{"formula": "RhAl", "sg": "Pm-3m", "case": "vacancy-mediated ruthenium diffusion, on Rh's site, paired with a vacancy of Rh", "xc": "r²SCAN", "remark": "not checked against measurements; activation energies built on it missed their lab check", "migration barrier (in all three dimensions) [eV]": 4.18, "top of the highest hop in which the guest moves (above the lowest guest-vacancy pair) [eV]": 4.18}
{"formula": "Si–N bond cleavage by HF together with H3O⁺ in the silicon nitride cluster model Si(NHSiH3)2(NH2)-NH2 in aqueous solution", "case": "3 further explicit waters, etchant at 1 mol/L, its parts already together, a second alternative to the lowest path found, associative path", "xc": "PBE0-D3(BJ)/SMD//B3LYP-D4", "remark": "this method missed its lab check; rough, as a constrained structure stands in for a saddle; ωB97M-V's Si-N barriers are far below those from measured etch rates", "Gibbs energy barrier at 25 °C (largest rise from the reactants or any minimum reached first) [kJ/mol]": 38.9}
{"formula": "the aqueous oxidation of the Ga-P bond of Ga(OH)2(H2O)-PH2 (a cluster model of GaP) by H2O2", "case": "2 further explicit waters, etchant at 1 mol/L, multistep oxidation", "xc": "B3LYP-D4/C-PCM", "remark": "this method missed its lab check; the metal has fewer neighbors than in many solids, so may react far more easily than its film; the metal may hold too few waters; ωB97M-V's barriers on metals are below measured ones", "Gibbs energy rise at 25 °C (between the two points that set ωB97M-V's barrier) [kJ/mol]": 70.4}
{"formula": "zinc-blende ZnSe", "sg": "F-43m", "case": "P on Zn's site, charge +1", "xc": "HSE06 (partly with r2SCAN force constants) + T-matrix", "remark": "not checked against measurements; the defect's scattering is probably a little low; a charged defect's resonance can depend on the cell's size; from a small supercell, whose images affect the defect strongly; rough, as an atom is too loosely held to be harmonic", "lowest resonant phonon-scattering frequency (sharp or broad, from the scattering phase shifts) [THz]": 0.68}
{"formula": "polar orthorhombic (Pca21) ZrO2 with Sc on 3.12% of the cation sites and H on 1.56% of the anion sites", "case": "stress-free, one quasi-random Zr31ScO63H cell, uniform polarization reversal with the polar and spacer layers swapping roles", "xc": "r²SCAN", "remark": "not checked against measurements", "energy of the reversed state relative to the start, with the dopants left in place [meV per formula unit]": 9.6, "spontaneous polarization (half the charge switched along c) [μC/cm²]": 50.9}
{"formula": "C-type Y2O3", "case": "hafnium–calcium defect pair (Hf_Y–Ca_Y), charge -1, spin 1/2, on the Y site with 6 O at a mean 2.28 Å and the Y site with 6 O at a mean 2.28 Å, about C1 symmetry, nucleus: Y with 6 O at 2.24 to 2.39 Å, 3.8 Å from the atom with the most spin", "xc": "PBEsol on HSE06 geometries", "net spin on the atom (in its Voronoi cell) [electrons]": 0.117}
{"formula": "H_i in a-In-Ga-Sn-O (In:Ga:Sn = 4:1:1)", "case": "155-atom sample no. 5, Fermi level at the conduction band minimum, against ½H2", "xc": "r²SCAN", "remark": "a learned potential made the glass; the activation energy is too high, to judge by measurements on In-Ga-Zn oxides", "lowest formation energy plus long-range migration barrier (charge +1) [eV]": -0.30}
{"formula": "α-cristobalite SiO2(101) with 4.9 single silanols per nm²", "case": "reaction O-Cu(acac)* + H2O → O-Cu(OH)* + Hacac (co-reactant's ligand exchange; following O-H* + Cu(acac)2 → O-Cu(acac)* + Hacac; the grafted Cu is bonded to one O of the surface), 1.63 nm² cell", "xc": "ωB97M-V//r2SCAN+rVV10", "remark": "not checked against measurements", "adsorption energy before reaction (negative if bound) [eV]": -0.95, "reaction energy (from the separated reactants to the separated products) [eV]": 1.04, "reaction energy (from the separated reactants to the adsorbed products, before desorption) [eV]": 0.23, "desorption energy of the gaseous product [eV]": 0.81}
{"formula": "amorphous oxide of Ga and Zn in the atomic ratio 1:5", "case": "O atom (of those within 4 Å) whose 1s level changes most at an O vacancy (charge +2)", "xc": "r2SCAN with a full core hole", "remark": "such values missed their lab check; a learned potential made the glass; some sites include a lasting rearrangement of the glass", "centroid of the O K-edge absorption (over 528 to 548 eV, with 1 eV broadening, calibrated to ZnO's measured peak, mean over the 5 sites where it's bonded to 1 Ga and 2 Zn) [eV]": 538.68, "centroid of the O K-edge absorption (over 528 to 548 eV, with 1 eV broadening, calibrated to ZnO's measured peak, mean over the 12 sites where it's bonded to 1 Ga and 3 Zn) [eV]": 538.61, "centroid of the O K-edge absorption (over 528 to 548 eV, with 1 eV broadening, calibrated to ZnO's measured peak, mean over the 3 sites where it's bonded to 3 Zn) [eV]": 538.73, "centroid of the O K-edge absorption (over 528 to 548 eV, with 1 eV broadening, calibrated to ZnO's measured peak, mean over the 7 sites where it's bonded to 4 Zn) [eV]": 538.68, "shift of the onset of the O K-edge absorption (relative to the same atom without the defect, mean over 29 sites) [eV]": -0.22, "shift of the onset of the O K-edge absorption (relative to the same atom without the defect, lowest of 29 sites) [eV]": -1.16}
{"formula": "a shorted capacitor of polar (Pca21) Hf0.5Zr0.5O2 (001) between Mo(110) electrodes", "case": "8 cation planes thick, ordered alloy, bcc Mo strained to fit the film, abrupt single-domain model, polarization counted from cubic fluorite, with W in place of the metal of the electrode's first plane at its top interface", "xc": "LDA on r2SCAN+rVV10 geometries", "remark": "not checked against measurements", "difference between the polarities in the two interfaces' mean electron barrier (polarized up minus down) [eV]": 0.21, "energy difference between the polarities (polarized up minus down) [J/m²]": -0.18}
{"formula": "Al3Sc", "sg": "Pm-3m", "case": "randomly placed Ta atoms on Sc sites, 5.8 per 100 lattice sites, or 23% of the Sc sites, atoms at rest, averaged over directions", "xc": "LDA + Kubo-Greenwood on PBEsol geometries", "residual resistivity [μΩ cm]": 24.4, "residual resistivity per defect concentration [μΩ cm per % of sites]": 4.2}
{"formula": "thermal ALD of TiSi2 on Si/Ti-terminated C54-TiSi2(131) (axes a < b < c) from Ti(N(CH3)2)3Cp, then SiH3N(CH3)2", "case": "doses: 10 Pa for 2 s then 100 Pa for 10 s, with 5 s purges", "xc": "a mean-field microkinetic model on r2SCAN+rVV10//rev-vdW-DF2 (worse than guessing on published processes)", "remark": "this model missed its lab check; the precursor already loosens a ligand as it lands; the model has no sink for the precursor's carbon, so any that stays limits growth; saturation is unsure, as dense layers rebuild the surface; no growth of TiSi2, with solid SiC favoured; that may be false, as this functional puts deposition too far uphill", "net Si growth per cycle (100 °C) [atoms/nm²]": 0.00, "net Ti growth per cycle (100 °C) [atoms/nm²]": 0.00, "net Si growth per cycle (200 °C) [atoms/nm²]": 0.00, "net Ti growth per cycle (200 °C) [atoms/nm²]": 0.00, "net Si growth per cycle (300 °C) [atoms/nm²]": 0.011, "net Ti growth per cycle (300 °C) [atoms/nm²]": 0.0055}
{"formula": "RuCl2(CO)3 adsorbed on aluminum-terminated RuAl(100) after deposition of 14.9 at./nm² of aluminum", "case": "1.07 nm² cell", "xc": "optB88-vdW//rev-vdW-DF2", "remark": "the same calculation in rev-vdW-DF2 missed its lab check on clean surfaces; it may split as it lands; the layer is metastable", "adsorption energy (negative if bound) [eV]": -4.62}
{"formula": "amorphous In-Ga-Zn oxide (In:Ga:Zn = 1:3:6)", "case": "O atom (bonded to 2 Ga and 2 Zn; 3.91 Å from the defect) at an O vacancy (charge 0; the missing O was bonded to 2 Ga and 1 Zn; nearest metals Ga at 1.0 Å, Ga at 2.0 Å, Zn at 2.4 Å, Zn at 3.1 Å and Zn at 3.6 Å)", "xc": "LAK on r2SCAN geometries", "remark": "such values missed their lab check; a learned potential made the glass", "quadrupole coupling C_Q of ¹⁷O [MHz]": 2.24}
{"formula": "interstitial H in amorphous In-W-Zn oxide (In:W:Zn = 3:1:2)", "case": "mean over O sites bonded to 4 In", "xc": "r²SCAN", "remark": "a learned potential made the glass; not checked against measurements", "energy relative to the average O site (charge +1) [eV]": 0.01}
{"formula": "a Ga vacancy near the interface of HfO2 on GaAs(110)", "case": "1.1 Å into the GaAs from interface 2, the lower (110) face of GaAs against HfO2, at a site bonded to 3 As + 1 O", "xc": "HISS", "remark": "one site in one model; one charge is only metastable; includes a wider rearrangement of the stack; the defect moves or rebonds away from this site; not converged with the cell's size; the same calculation in HSE06 missed its lab check", "transition level above valence band of GaAs (-1/-2) [eV]": 1.78}
{"formula": "intergranular diffusion of Cl along the Σ5 (001) twist grain boundary of fcc Cu", "xc": "RPBE", "remark": "the same calculation in r2SCAN missed its lab check", "energy of the substitutional Cl above the most stable state of Cl there [eV]": 0.06, "energy of the pair of substitutional Cl and a vacancy on Cu sites above the most stable state of Cl there [eV]": 0.00, "energy of the Cl interstitial or interstitialcy above the most stable state of Cl there [eV]": 0.59}
{"formula": "gas-phase proton-transfer reaction Ti(CH3O)Cl3 + CH3OH → Ti(CH3O)2Cl2 + HCl", "xc": "ωB97M-V//ωB97X-D3(BJ)", "remark": "this method missed its lab check on activation energies", "activation enthalpy at 298 K (from separated reactants, singlet path) [kJ/mol]": 17.1}
{"formula": "C on O's site with added H near the interface of amorphous Al2O3 on amorphous InGaZnO4", "case": "1.2 Å into the amorphous InGaZnO4 from interface 1", "xc": "HSE06", "remark": "one site in one model; one charge is only metastable; the glass itself may hold the carrier; the passivant doesn't stay bonded at the defect; includes a wider rearrangement of the stack; its depth differs with its charge; this method missed its lab check", "transition level above valence band of amorphous InGaZnO4 (+5/+1) [eV]": 3.08, "transition level above valence band of amorphous InGaZnO4 (+1/-1) [eV]": 3.35}
{"formula": "corundum (Al2O3)", "case": "yttrium–germanium defect pair (Y_Al–Ge_Al), charge 0, spin 1/2, about C3 symmetry, nucleus: O with 2 Al at 1.83 to 1.85 Å, 1 Ge at 2.12 Å and 1 Y at 2.27 Å, 2.12 Å from the atom with the most spin, mean of 3 alike", "xc": "HSE06", "remark": "this charge is never the stable one", "isotropic ¹⁷O hyperfine coupling a [MHz]": -69.8, "axial ¹⁷O hyperfine coupling b (A∥ = a + 2b) [MHz]": -11.3, "quadrupole coupling eQVzz/h of ¹⁷O [MHz]": 3.23, "field-gradient asymmetry η": 0.63, "net spin on the atom (in its Voronoi cell) [electrons]": 0.069, "net s spin on the atom (in its PAW sphere) [electrons]": 0.008}
{"formula": "bare GaAs(110)", "case": "C atom (bonded to 3 H and N; one of 2 alike) of intact adsorbed HNMe2, coverage 0.74 per nm²", "xc": "PBEsol ΔSCF on r2SCAN+rVV10 geometries", "remark": "not checked against measurements", "core-level C 1s binding-energy shift (relative to C bonded to 3 H and N in gaseous HNMe2) [eV]": -0.35}
{"formula": "Ga2O3 in the amorphous state", "case": "O atom (bonded to 3 Ga; 2.64 Å from the defect) at an O vacancy holding two H (charge +2; as one H on metal and a hydroxyl; the missing O was bonded to 3 Ga; nearest metals Ga at 1.7 Å, Ga at 2.1 Å, Ga at 2.9 Å, Ga at 3.3 Å and Ga at 3.4 Å)", "xc": "r²SCAN", "remark": "not checked against measurements; a learned potential made the glass; without the cell's charged background, about 0.2 eV higher per unit of positive charge; with the core hole its sign may differ", "initial-state O 1s binding-energy shift (relative to its element's mean in the defect-free film) [eV]": 0.20, "initial-state O 1s binding-energy shift (relative to the same atom without the defect) [eV]": 0.41}
{"formula": "reaction Ru(PhEt)(chd)(g) + 7 N2H4(g) → Ru(s) + 14 HCN(g) + 16 H2(g)", "case": "PhEt: ethylbenzene, chd: 1,3-cyclohexadiene", "xc": "CCSD(T) with measured sublimation enthalpies", "reaction enthalpy at 298 K [eV]": 10.01}
{"formula": "fluorinated rutile SnO2(110), with 9.3 F per nm²", "case": "reaction Sn(CF3COO)* + 3 F* → Sn vacancy + SnF3(CF3COO)(g) at a top Sn atom (originally bonded to 5 O and 1 F), 1.29 nm² cell", "xc": "HSE06-D3(BJ)//r2SCAN+rVV10", "remark": "not checked against measurements; sensitive to the slab's thickness", "desorption energy of the etch product [eV]": 5.64}